Relaxed structures from a DFT study of the etch step *NH2 + *NH → *N + NH3(g) (NH3 forming from NH2 and a neighbouring NH; once the site has reacted with 3 HBr) on bare ZrN(100)

They can include metastable forms and reference structures, such as a clean host or a free molecule. Learned potentials proposed many of the starting structures, and made any amorphous part.

A slab (BrHN52Zr52), relaxed in r2SCAN+rVV10 with the first 52 atoms held:
106
Lattice="11.6696 0 0 0 11.6696 0 0 0 22.5" pbc="T T F"
N 0 0 6
Zr 2.244 0.449 6
N 4.488 0.898 6
Zr 6.732 1.347 6
N 8.977 1.795 6
Zr 11.221 2.244 6
N 1.795 2.693 6
Zr 4.04 3.142 6
N 6.284 3.591 6
Zr 8.528 4.04 6
N 10.772 4.488 6
Zr 1.347 4.937 6
N 3.591 5.386 6
Zr 5.835 5.835 6
N 8.079 6.284 6
Zr 10.323 6.732 6
N 0.898 7.181 6
Zr 3.142 7.63 6
N 5.386 8.079 6
Zr 7.63 8.528 6
N 9.874 8.977 6
Zr 0.449 9.425 6
N 2.693 9.874 6
Zr 4.937 10.323 6
N 7.181 10.772 6
Zr 9.425 11.221 6
Zr 0 0 8.289
N 2.244 0.449 8.289
Zr 4.488 0.898 8.289
N 6.732 1.347 8.289
Zr 8.977 1.795 8.289
N 11.221 2.244 8.289
Zr 1.795 2.693 8.289
N 4.04 3.142 8.289
Zr 6.284 3.591 8.289
N 8.528 4.04 8.289
Zr 10.772 4.488 8.289
N 1.347 4.937 8.289
Zr 3.591 5.386 8.289
N 5.835 5.835 8.289
Zr 8.079 6.284 8.289
N 10.323 6.732 8.289
Zr 0.898 7.181 8.289
N 3.142 7.63 8.289
Zr 5.386 8.079 8.289
N 7.63 8.528 8.289
Zr 9.874 8.977 8.289
N 0.449 9.425 8.289
Zr 2.693 9.874 8.289
N 4.937 10.323 8.289
Zr 7.181 10.772 8.289
N 9.425 11.221 8.289
Zr 2.243 0.443 10.582
N 4.49 0.903 10.597
Zr 6.733 1.349 10.572
N 8.973 1.798 10.598
Zr 11.222 2.235 10.588
N 1.795 2.702 10.598
Zr 4.039 3.142 10.572
N 6.282 3.592 10.602
Zr 8.525 4.041 10.572
N 10.771 4.488 10.606
Zr 1.344 4.956 10.576
N 3.591 5.387 10.607
Zr 5.834 5.836 10.57
N 8.086 6.283 10.604
Zr 10.338 6.74 10.572
N 0.894 7.183 10.643
Zr 3.122 7.626 10.572
N 5.38 8.079 10.601
Zr 7.64 8.53 10.587
N 9.88 8.979 10.604
Zr 0.452 9.415 10.593
N 2.69 9.867 10.604
Zr 4.927 10.325 10.588
N 7.178 10.774 10.594
Zr 9.431 11.222 10.582
N 0.005 11.66 10.599
Zr 11.655 0.102 12.769
Zr 4.487 0.911 12.77
Zr 8.965 1.798 12.772
Zr 1.801 2.71 12.769
Zr 6.284 3.592 12.772
Zr 10.759 4.468 12.778
Zr 3.609 5.385 12.776
Zr 8.071 6.274 12.77
Zr 5.409 8.075 12.771
Zr 9.777 8.967 12.773
Zr 2.787 9.894 12.773
Zr 7.163 10.779 12.771
N 2.244 0.451 12.919
N 6.73 1.355 12.913
N 11.213 2.258 12.944
N 4.047 3.144 12.914
N 8.519 4.041 12.915
N 1.352 4.93 12.907
N 5.834 5.828 12.915
N 10.312 6.731 12.857
Zr 0.916 7.066 12.911
N 3.151 7.633 12.857
N 7.626 8.522 12.942
N 4.943 10.327 12.939
N 9.425 11.224 12.917
N 0.439 9.47 12.969
H 0.48 9.264 13.984
Br 0.833 7.482 15.607

A slab (Br2H2N52Zr52), relaxed in r2SCAN+rVV10 with the first 52 atoms held:
108
Lattice="11.6696 0 0 0 11.6696 0 0 0 22.5" pbc="T T F"
N 0 0 6
Zr 2.244 0.449 6
N 4.488 0.898 6
Zr 6.732 1.347 6
N 8.977 1.795 6
Zr 11.221 2.244 6
N 1.795 2.693 6
Zr 4.04 3.142 6
N 6.284 3.591 6
Zr 8.528 4.04 6
N 10.772 4.488 6
Zr 1.347 4.937 6
N 3.591 5.386 6
Zr 5.835 5.835 6
N 8.079 6.284 6
Zr 10.323 6.732 6
N 0.898 7.181 6
Zr 3.142 7.63 6
N 5.386 8.079 6
Zr 7.63 8.528 6
N 9.874 8.977 6
Zr 0.449 9.425 6
N 2.693 9.874 6
Zr 4.937 10.323 6
N 7.181 10.772 6
Zr 9.425 11.221 6
Zr 0 0 8.289
N 2.244 0.449 8.289
Zr 4.488 0.898 8.289
N 6.732 1.347 8.289
Zr 8.977 1.795 8.289
N 11.221 2.244 8.289
Zr 1.795 2.693 8.289
N 4.04 3.142 8.289
Zr 6.284 3.591 8.289
N 8.528 4.04 8.289
Zr 10.772 4.488 8.289
N 1.347 4.937 8.289
Zr 3.591 5.386 8.289
N 5.835 5.835 8.289
Zr 8.079 6.284 8.289
N 10.323 6.732 8.289
Zr 0.898 7.181 8.289
N 3.142 7.63 8.289
Zr 5.386 8.079 8.289
N 7.63 8.528 8.289
Zr 9.874 8.977 8.289
N 0.449 9.425 8.289
Zr 2.693 9.874 8.289
N 4.937 10.323 8.289
Zr 7.181 10.772 8.289
N 9.425 11.221 8.289
N 11.663 0.003 10.635
Zr 2.228 0.411 10.569
N 4.484 0.902 10.608
Zr 6.747 1.352 10.571
N 8.994 1.784 10.616
Zr 11.229 2.221 10.571
N 1.8 2.695 10.615
Zr 4.052 3.149 10.566
N 6.288 3.595 10.604
Zr 8.525 4.043 10.572
N 10.78 4.487 10.62
Zr 1.346 4.969 10.551
N 3.587 5.398 10.615
Zr 5.833 5.833 10.57
N 8.083 6.293 10.616
Zr 10.337 6.759 10.583
N 0.887 7.176 10.637
Zr 3.101 7.646 10.578
N 5.378 8.087 10.622
Zr 7.652 8.531 10.554
N 9.867 8.969 10.64
Zr 0.442 9.418 10.611
N 2.7 9.866 10.636
Zr 4.915 10.332 10.574
N 7.182 10.767 10.621
Zr 9.454 11.195 10.58
N 2.312 0.553 12.812
Zr 4.505 0.916 12.759
Zr 8.978 1.781 12.776
Zr 1.815 2.715 12.756
Zr 6.293 3.598 12.774
Zr 10.749 4.486 12.776
N 1.346 4.912 12.827
Zr 3.604 5.408 12.777
Zr 8.082 6.262 12.777
Zr 5.376 8.077 12.773
N 7.6 8.515 12.824
Zr 7.189 10.789 12.779
Zr 0.023 0.033 12.9
N 6.736 1.358 12.915
N 11.231 2.219 12.891
N 4.053 3.151 12.894
N 8.523 4.028 12.915
N 5.837 5.832 12.91
N 10.315 6.718 12.875
N 3.153 7.657 12.86
Zr 2.718 9.907 12.902
N 4.918 10.323 12.897
N 9.439 11.232 12.862
Zr 0.92 7.032 12.971
Zr 9.722 8.942 12.972
N 1.144 10.47 14.465
H 0.669 9.754 15.012
H 1.569 11.11 15.14
Br 1.159 6.96 15.599
Br 9.56 9.129 15.6

A slab (Br3H3N52Zr52), relaxed in r2SCAN+rVV10 with the first 52 atoms held:
110
Lattice="11.6696 0 0 0 11.6696 0 0 0 22.5" pbc="T T F"
N 0 0 6
Zr 2.244 0.449 6
N 4.488 0.898 6
Zr 6.732 1.347 6
N 8.977 1.795 6
Zr 11.221 2.244 6
N 1.795 2.693 6
Zr 4.04 3.142 6
N 6.284 3.591 6
Zr 8.528 4.04 6
N 10.772 4.488 6
Zr 1.347 4.937 6
N 3.591 5.386 6
Zr 5.835 5.835 6
N 8.079 6.284 6
Zr 10.323 6.732 6
N 0.898 7.181 6
Zr 3.142 7.63 6
N 5.386 8.079 6
Zr 7.63 8.528 6
N 9.874 8.977 6
Zr 0.449 9.425 6
N 2.693 9.874 6
Zr 4.937 10.323 6
N 7.181 10.772 6
Zr 9.425 11.221 6
Zr 0 0 8.289
N 2.244 0.449 8.289
Zr 4.488 0.898 8.289
N 6.732 1.347 8.289
Zr 8.977 1.795 8.289
N 11.221 2.244 8.289
Zr 1.795 2.693 8.289
N 4.04 3.142 8.289
Zr 6.284 3.591 8.289
N 8.528 4.04 8.289
Zr 10.772 4.488 8.289
N 1.347 4.937 8.289
Zr 3.591 5.386 8.289
N 5.835 5.835 8.289
Zr 8.079 6.284 8.289
N 10.323 6.732 8.289
Zr 0.898 7.181 8.289
N 3.142 7.63 8.289
Zr 5.386 8.079 8.289
N 7.63 8.528 8.289
Zr 9.874 8.977 8.289
N 0.449 9.425 8.289
Zr 2.693 9.874 8.289
N 4.937 10.323 8.289
Zr 7.181 10.772 8.289
N 9.425 11.221 8.289
Zr 1.348 4.953 10.549
Zr 7.653 8.53 10.547
N 11.66 0.005 10.646
Zr 2.227 0.43 10.565
N 4.479 0.902 10.607
Zr 6.74 1.35 10.581
N 9.002 1.787 10.614
Zr 11.252 2.227 10.57
Zr 4.032 3.14 10.563
N 6.283 3.597 10.602
Zr 8.53 4.044 10.564
N 10.777 4.487 10.621
N 3.59 5.396 10.614
Zr 5.835 5.837 10.564
N 8.085 6.289 10.609
Zr 10.338 6.758 10.575
N 0.89 7.169 10.629
Zr 3.099 7.643 10.57
N 5.377 8.088 10.617
N 9.865 8.969 10.634
Zr 0.441 9.416 10.614
Zr 4.915 10.336 10.579
N 7.185 10.764 10.609
Zr 9.451 11.194 10.572
N 1.803 2.695 10.654
N 2.701 9.871 10.651
N 2.334 0.528 12.819
Zr 4.605 0.933 12.76
Zr 8.953 1.793 12.772
N 11.222 2.215 12.836
N 4.075 3.162 12.833
Zr 6.302 3.614 12.769
Zr 10.738 4.489 12.778
N 1.347 4.924 12.833
Zr 3.614 5.422 12.776
Zr 8.082 6.259 12.771
Zr 5.392 8.073 12.769
N 7.598 8.512 12.812
Zr 7.207 10.782 12.777
Zr 11.599 0.011 12.898
N 6.75 1.368 12.942
Zr 1.807 2.82 12.904
N 8.529 4.035 12.911
N 5.843 5.834 12.906
N 10.308 6.722 12.871
N 3.161 7.656 12.867
Zr 2.725 9.824 12.901
N 4.912 10.317 12.89
N 9.445 11.234 12.865
Zr 0.907 7.029 12.97
Zr 9.717 8.924 12.974
H 2.238 0.61 13.842
N 1.123 10.451 14.436
H 0.646 9.691 14.92
H 1.456 11.059 15.192
Br 1.962 2.323 15.548
Br 1.1 7.039 15.578
Br 9.475 9.137 15.585

A slab (Br3H3N52Zr52), relaxed in r2SCAN+rVV10 with the first 52 atoms held:
110
Lattice="11.6696 0 0 0 11.6696 0 0 0 22.5" pbc="T T F"
N 0 0 6
Zr 2.244 0.449 6
N 4.488 0.898 6
Zr 6.732 1.347 6
N 8.977 1.795 6
Zr 11.221 2.244 6
N 1.795 2.693 6
Zr 4.04 3.142 6
N 6.284 3.591 6
Zr 8.528 4.04 6
N 10.772 4.488 6
Zr 1.347 4.937 6
N 3.591 5.386 6
Zr 5.835 5.835 6
N 8.079 6.284 6
Zr 10.323 6.732 6
N 0.898 7.181 6
Zr 3.142 7.63 6
N 5.386 8.079 6
Zr 7.63 8.528 6
N 9.874 8.977 6
Zr 0.449 9.425 6
N 2.693 9.874 6
Zr 4.937 10.323 6
N 7.181 10.772 6
Zr 9.425 11.221 6
Zr 0 0 8.289
N 2.244 0.449 8.289
Zr 4.488 0.898 8.289
N 6.732 1.347 8.289
Zr 8.977 1.795 8.289
N 11.221 2.244 8.289
Zr 1.795 2.693 8.289
N 4.04 3.142 8.289
Zr 6.284 3.591 8.289
N 8.528 4.04 8.289
Zr 10.772 4.488 8.289
N 1.347 4.937 8.289
Zr 3.591 5.386 8.289
N 5.835 5.835 8.289
Zr 8.079 6.284 8.289
N 10.323 6.732 8.289
Zr 0.898 7.181 8.289
N 3.142 7.63 8.289
Zr 5.386 8.079 8.289
N 7.63 8.528 8.289
Zr 9.874 8.977 8.289
N 0.449 9.425 8.289
Zr 2.693 9.874 8.289
N 4.937 10.323 8.289
Zr 7.181 10.772 8.289
N 9.425 11.221 8.289
Zr 7.652 8.53 10.549
N 11.666 0.006 10.649
Zr 2.242 0.418 10.565
N 4.486 0.902 10.648
Zr 6.733 1.348 10.568
N 8.99 1.784 10.611
Zr 11.235 2.22 10.576
N 1.803 2.697 10.623
Zr 4.053 3.127 10.563
N 6.287 3.595 10.603
Zr 8.527 4.044 10.568
N 10.778 4.487 10.612
Zr 1.345 4.966 10.553
N 3.591 5.391 10.609
Zr 5.834 5.835 10.564
N 8.082 6.291 10.608
Zr 10.335 6.757 10.577
N 0.886 7.176 10.623
Zr 3.101 7.647 10.569
N 5.376 8.094 10.623
N 9.865 8.968 10.633
Zr 0.44 9.417 10.612
N 2.7 9.867 10.648
Zr 4.912 10.351 10.574
N 7.181 10.766 10.617
Zr 9.449 11.194 10.574
N 2.286 0.555 12.824
Zr 8.962 1.794 12.772
Zr 1.807 2.805 12.758
N 4.056 3.17 12.832
Zr 6.296 3.622 12.774
Zr 10.739 4.488 12.773
N 1.346 4.924 12.841
Zr 3.606 5.428 12.77
Zr 8.081 6.259 12.773
Zr 5.393 8.067 12.768
N 7.598 8.513 12.821
N 4.916 10.312 12.844
Zr 7.206 10.778 12.779
Zr 11.605 0.008 12.901
Zr 4.614 0.935 12.904
N 6.747 1.367 12.903
N 11.233 2.213 12.885
N 8.525 4.033 12.915
N 5.841 5.836 12.91
N 10.309 6.721 12.869
N 3.157 7.662 12.865
Zr 2.727 9.818 12.903
N 9.437 11.231 12.87
Zr 0.906 7.026 12.97
Zr 9.716 8.924 12.975
H 2.39 0.509 13.848
N 1.12 10.447 14.438
H 0.621 9.7 14.922
H 1.548 10.99 15.196
Br 4.083 0.907 15.553
Br 1.141 6.972 15.585
Br 9.563 9.108 15.588

A slab (Br3H3N52Zr52), relaxed in r2SCAN+rVV10 with the first 52 atoms held:
110
Lattice="11.6696 0 0 0 11.6696 0 0 0 22.5" pbc="T T F"
N 0 0 6
Zr 2.244 0.449 6
N 4.488 0.898 6
Zr 6.732 1.347 6
N 8.977 1.795 6
Zr 11.221 2.244 6
N 1.795 2.693 6
Zr 4.04 3.142 6
N 6.284 3.591 6
Zr 8.528 4.04 6
N 10.772 4.488 6
Zr 1.347 4.937 6
N 3.591 5.386 6
Zr 5.835 5.835 6
N 8.079 6.284 6
Zr 10.323 6.732 6
N 0.898 7.181 6
Zr 3.142 7.63 6
N 5.386 8.079 6
Zr 7.63 8.528 6
N 9.874 8.977 6
Zr 0.449 9.425 6
N 2.693 9.874 6
Zr 4.937 10.323 6
N 7.181 10.772 6
Zr 9.425 11.221 6
Zr 0 0 8.289
N 2.244 0.449 8.289
Zr 4.488 0.898 8.289
N 6.732 1.347 8.289
Zr 8.977 1.795 8.289
N 11.221 2.244 8.289
Zr 1.795 2.693 8.289
N 4.04 3.142 8.289
Zr 6.284 3.591 8.289
N 8.528 4.04 8.289
Zr 10.772 4.488 8.289
N 1.347 4.937 8.289
Zr 3.591 5.386 8.289
N 5.835 5.835 8.289
Zr 8.079 6.284 8.289
N 10.323 6.732 8.289
Zr 0.898 7.181 8.289
N 3.142 7.63 8.289
Zr 5.386 8.079 8.289
N 7.63 8.528 8.289
Zr 9.874 8.977 8.289
N 0.449 9.425 8.289
Zr 2.693 9.874 8.289
N 4.937 10.323 8.289
Zr 7.181 10.772 8.289
N 9.425 11.221 8.289
Zr 11.232 2.221 10.542
Zr 1.352 4.939 10.546
Zr 2.239 0.444 10.552
Zr 6.714 1.349 10.558
N 8.974 1.804 10.597
Zr 4.019 3.126 10.586
N 6.262 3.586 10.611
Zr 8.503 4.055 10.556
N 10.767 4.492 10.608
Zr 5.819 5.825 10.569
N 8.078 6.291 10.597
Zr 10.344 6.77 10.591
N 0.905 7.161 10.638
Zr 3.122 7.616 10.555
N 5.389 8.084 10.616
Zr 7.658 8.522 10.563
N 9.879 8.991 10.614
Zr 0.456 9.432 10.585
Zr 4.935 10.339 10.555
N 7.189 10.766 10.598
Zr 9.457 11.218 10.599
N 0.015 0.014 10.669
N 4.479 0.893 10.653
N 1.785 2.684 10.697
N 3.583 5.379 10.654
N 2.714 9.869 10.651
Zr 8.912 1.805 12.747
N 11.111 2.316 12.734
Zr 10.712 4.51 12.747
N 2.293 0.375 12.808
Zr 6.273 3.621 12.779
N 1.303 4.883 12.768
Zr 8.097 6.293 12.765
N 3.2 7.654 12.808
Zr 5.421 8.049 12.762
Zr 9.828 8.964 12.83
Zr 2.809 9.786 12.822
N 4.951 10.284 12.796
Zr 7.226 10.767 12.764
Zr 4.607 0.906 12.904
N 6.724 1.362 12.895
Zr 1.749 2.76 12.937
N 4.011 3.137 12.881
N 8.498 4.049 12.903
Zr 3.581 5.41 12.896
N 5.841 5.831 12.907
N 10.335 6.729 12.946
Zr 0.939 7.061 12.929
N 7.658 8.533 12.892
Zr 11.575 0.184 12.983
N 9.448 11.255 12.971
H 2.37 0.446 13.83
N 0.865 1.515 14.722
Br 0.501 9.452 14.702
H 0.146 2.04 15.214
H 1.487 1.155 15.447
Br 2.438 6.049 15.404
Br 4.235 0.489 15.551

A slab (Br3H3N52Zr52), relaxed in r2SCAN+rVV10 with the first 52 atoms held:
110
Lattice="11.6696 0 0 0 11.6696 0 0 0 22.5" pbc="T T F"
N 0 0 6
Zr 2.244 0.449 6
N 4.488 0.898 6
Zr 6.732 1.347 6
N 8.977 1.795 6
Zr 11.221 2.244 6
N 1.795 2.693 6
Zr 4.04 3.142 6
N 6.284 3.591 6
Zr 8.528 4.04 6
N 10.772 4.488 6
Zr 1.347 4.937 6
N 3.591 5.386 6
Zr 5.835 5.835 6
N 8.079 6.284 6
Zr 10.323 6.732 6
N 0.898 7.181 6
Zr 3.142 7.63 6
N 5.386 8.079 6
Zr 7.63 8.528 6
N 9.874 8.977 6
Zr 0.449 9.425 6
N 2.693 9.874 6
Zr 4.937 10.323 6
N 7.181 10.772 6
Zr 9.425 11.221 6
Zr 0 0 8.289
N 2.244 0.449 8.289
Zr 4.488 0.898 8.289
N 6.732 1.347 8.289
Zr 8.977 1.795 8.289
N 11.221 2.244 8.289
Zr 1.795 2.693 8.289
N 4.04 3.142 8.289
Zr 6.284 3.591 8.289
N 8.528 4.04 8.289
Zr 10.772 4.488 8.289
N 1.347 4.937 8.289
Zr 3.591 5.386 8.289
N 5.835 5.835 8.289
Zr 8.079 6.284 8.289
N 10.323 6.732 8.289
Zr 0.898 7.181 8.289
N 3.142 7.63 8.289
Zr 5.386 8.079 8.289
N 7.63 8.528 8.289
Zr 9.874 8.977 8.289
N 0.449 9.425 8.289
Zr 2.693 9.874 8.289
N 4.937 10.323 8.289
Zr 7.181 10.772 8.289
N 9.425 11.221 8.289
Zr 10.326 6.748 10.542
Zr 2.237 0.432 10.569
N 4.494 0.907 10.65
Zr 6.75 1.346 10.566
Zr 11.233 2.201 10.557
N 1.801 2.696 10.614
Zr 4.06 3.134 10.558
N 6.287 3.593 10.608
Zr 8.524 4.014 10.563
N 10.773 4.477 10.609
Zr 1.35 4.958 10.573
N 3.59 5.394 10.595
Zr 5.824 5.839 10.559
N 8.079 6.271 10.6
N 0.882 7.182 10.625
Zr 3.108 7.654 10.6
N 5.371 8.098 10.611
Zr 7.633 8.523 10.565
N 9.862 8.973 10.645
Zr 0.45 9.447 10.604
Zr 4.912 10.352 10.574
N 7.188 10.766 10.623
Zr 9.451 11.209 10.575
N 11.668 0.007 10.688
N 8.994 1.778 10.652
N 2.701 9.882 10.653
Zr 1.825 2.836 12.75
N 10.26 6.647 12.747
N 2.294 0.595 12.802
N 11.273 2.255 12.766
N 4.064 3.183 12.823
Zr 6.295 3.619 12.777
Zr 10.742 4.474 12.759
Zr 3.588 5.448 12.765
Zr 8.069 6.256 12.754
Zr 5.381 8.069 12.773
N 4.914 10.326 12.848
Zr 7.212 10.761 12.781
N 9.446 11.151 12.827
Zr 4.621 0.946 12.9
N 6.756 1.357 12.899
Zr 8.961 1.78 12.909
N 8.528 4.026 12.899
N 1.328 4.961 12.928
N 5.836 5.832 12.905
Zr 0.861 7.076 12.868
N 7.624 8.509 12.903
Zr 9.773 8.895 12.878
Zr 2.732 9.848 12.917
Zr 11.581 0.066 13.014
N 3.116 7.681 12.961
H 2.395 0.55 13.823
N 1.248 10.58 14.5
H 0.747 9.878 15.039
Br 11.151 8.026 15.239
H 1.68 11.183 15.206
Br 9.944 1.234 15.433
Br 4.119 0.981 15.552

A slab (Br3N51Zr52), relaxed in r2SCAN+rVV10 with the first 52 atoms held:
106
Lattice="11.6696 0 0 0 11.6696 0 0 0 22.5" pbc="T T F"
N 0 0 6
Zr 2.244 0.449 6
N 4.488 0.898 6
Zr 6.732 1.347 6
N 8.977 1.795 6
Zr 11.221 2.244 6
N 1.795 2.693 6
Zr 4.04 3.142 6
N 6.284 3.591 6
Zr 8.528 4.04 6
N 10.772 4.488 6
Zr 1.347 4.937 6
N 3.591 5.386 6
Zr 5.835 5.835 6
N 8.079 6.284 6
Zr 10.323 6.732 6
N 0.898 7.181 6
Zr 3.142 7.63 6
N 5.386 8.079 6
Zr 7.63 8.528 6
N 9.874 8.977 6
Zr 0.449 9.425 6
N 2.693 9.874 6
Zr 4.937 10.323 6
N 7.181 10.772 6
Zr 9.425 11.221 6
Zr 0 0 8.289
N 2.244 0.449 8.289
Zr 4.488 0.898 8.289
N 6.732 1.347 8.289
Zr 8.977 1.795 8.289
N 11.221 2.244 8.289
Zr 1.795 2.693 8.289
N 4.04 3.142 8.289
Zr 6.284 3.591 8.289
N 8.528 4.04 8.289
Zr 10.772 4.488 8.289
N 1.347 4.937 8.289
Zr 3.591 5.386 8.289
N 5.835 5.835 8.289
Zr 8.079 6.284 8.289
N 10.323 6.732 8.289
Zr 0.898 7.181 8.289
N 3.142 7.63 8.289
Zr 5.386 8.079 8.289
N 7.63 8.528 8.289
Zr 9.874 8.977 8.289
N 0.449 9.425 8.289
Zr 2.693 9.874 8.289
N 4.937 10.323 8.289
Zr 7.181 10.772 8.289
N 9.425 11.221 8.289
Zr 7.65 8.533 10.543
N 11.659 0.014 10.617
Zr 2.242 0.428 10.595
N 4.492 0.897 10.626
Zr 6.734 1.354 10.571
N 8.98 1.791 10.631
Zr 11.219 2.242 10.564
N 1.804 2.699 10.615
Zr 4.065 3.143 10.562
Zr 8.506 4.035 10.556
N 10.767 4.488 10.613
Zr 1.351 4.952 10.563
N 3.591 5.388 10.621
Zr 5.838 5.808 10.557
N 8.078 6.288 10.628
Zr 10.332 6.757 10.607
N 0.892 7.174 10.608
Zr 3.114 7.645 10.596
N 5.391 8.073 10.625
N 9.859 8.979 10.642
Zr 0.436 9.424 10.572
N 2.712 9.878 10.603
Zr 4.946 10.333 10.563
Zr 9.431 11.203 10.572
N 6.287 3.584 10.657
N 7.184 10.773 10.663
N 7.603 8.48 12.745
Zr -0.001 0.074 12.813
Zr 4.478 0.893 12.788
Zr 8.979 1.788 12.783
Zr 1.803 2.68 12.768
N 4.041 3.148 12.84
N 8.525 4.032 12.844
Zr 10.769 4.512 12.769
Zr 3.586 5.406 12.781
N 5.838 5.832 12.838
Zr 8.094 6.27 12.781
Zr 0.904 7.121 12.821
Zr 5.377 8.073 12.769
Zr 2.765 9.888 12.816
N 9.448 11.262 12.804
N 2.256 0.468 12.937
N 6.739 1.34 12.856
N 11.222 2.239 12.884
N 1.346 4.945 12.888
N 3.161 7.626 12.932
Zr 9.75 8.976 12.931
N 4.942 10.318 12.883
Zr 7.208 10.772 12.899
Zr 6.28 3.589 12.974
N 10.303 6.735 12.958
Br 0.538 9.456 14.7
Br 8.245 9.932 15.395
Br 6.245 3.635 15.613

A slab (Br3N51Zr52), relaxed in r2SCAN+rVV10 with the first 52 atoms held:
106
Lattice="11.6696 0 0 0 11.6696 0 0 0 22.5" pbc="T T F"
N 0 0 6
Zr 2.244 0.449 6
N 4.488 0.898 6
Zr 6.732 1.347 6
N 8.977 1.795 6
Zr 11.221 2.244 6
N 1.795 2.693 6
Zr 4.04 3.142 6
N 6.284 3.591 6
Zr 8.528 4.04 6
N 10.772 4.488 6
Zr 1.347 4.937 6
N 3.591 5.386 6
Zr 5.835 5.835 6
N 8.079 6.284 6
Zr 10.323 6.732 6
N 0.898 7.181 6
Zr 3.142 7.63 6
N 5.386 8.079 6
Zr 7.63 8.528 6
N 9.874 8.977 6
Zr 0.449 9.425 6
N 2.693 9.874 6
Zr 4.937 10.323 6
N 7.181 10.772 6
Zr 9.425 11.221 6
Zr 0 0 8.289
N 2.244 0.449 8.289
Zr 4.488 0.898 8.289
N 6.732 1.347 8.289
Zr 8.977 1.795 8.289
N 11.221 2.244 8.289
Zr 1.795 2.693 8.289
N 4.04 3.142 8.289
Zr 6.284 3.591 8.289
N 8.528 4.04 8.289
Zr 10.772 4.488 8.289
N 1.347 4.937 8.289
Zr 3.591 5.386 8.289
N 5.835 5.835 8.289
Zr 8.079 6.284 8.289
N 10.323 6.732 8.289
Zr 0.898 7.181 8.289
N 3.142 7.63 8.289
Zr 5.386 8.079 8.289
N 7.63 8.528 8.289
Zr 9.874 8.977 8.289
N 0.449 9.425 8.289
Zr 2.693 9.874 8.289
N 4.937 10.323 8.289
Zr 7.181 10.772 8.289
N 9.425 11.221 8.289
Zr 1.357 4.966 10.546
Zr 4.914 10.333 10.546
N 0.011 0.011 10.617
Zr 2.248 0.431 10.561
Zr 6.717 1.35 10.574
N 8.968 1.791 10.607
Zr 11.208 2.235 10.56
N 1.786 2.696 10.628
Zr 4.042 3.142 10.578
N 6.278 3.589 10.621
Zr 8.514 4.041 10.567
N 10.778 4.489 10.616
Zr 5.817 5.82 10.572
N 8.078 6.286 10.611
Zr 10.346 6.754 10.602
Zr 3.121 7.642 10.578
N 5.386 8.083 10.629
Zr 7.648 8.522 10.559
N 9.872 8.975 10.609
Zr 0.466 9.415 10.58
N 7.177 10.765 10.615
Zr 9.445 11.206 10.586
N 4.48 0.899 10.655
N 3.583 5.393 10.661
N 0.908 7.174 10.651
N 2.706 9.878 10.655
Zr 11.642 0.066 12.813
N 2.199 0.483 12.792
Zr 8.967 1.776 12.769
Zr 1.798 2.693 12.774
Zr 6.271 3.59 12.789
Zr 10.75 4.499 12.767
N 1.313 4.903 12.751
Zr 8.101 6.28 12.773
N 3.182 7.695 12.821
Zr 5.388 8.062 12.77
Zr 9.82 8.955 12.822
N 4.974 10.292 12.753
Zr 7.192 10.777 12.768
Zr 4.47 0.894 12.898
N 6.715 1.348 12.902
N 11.217 2.234 12.879
N 4.03 3.148 12.904
N 8.512 4.026 12.902
Zr 3.578 5.408 12.903
N 5.837 5.831 12.902
Zr 0.952 7.081 12.933
N 7.645 8.524 12.881
Zr 2.805 9.932 12.934
N 9.407 11.225 12.925
N 10.335 6.71 12.95
Br 0.365 9.502 14.7
Br 2.441 6.038 15.406
Br 3.837 11.449 15.404
